Calculated properties

SrCaMnO4 (#107) / DFT (r2SCAN) / net spin moment: 0.00 μ_B/atom
Ba3CoO5 (#140), (101) surface / DFT (r2SCAN) / adsorption energy of atomic hydrogen on a surface anion: -2.25 eV